Simulation summary

Task: estimate the rev-vdW-DF2 result for CF3 on the (111) surface of iridium.
Answer: nearest-neighbour C_ads–Ir_surf distance 2.08 Å and fluorine–carbon bond length in the adsorbate 1.37 Å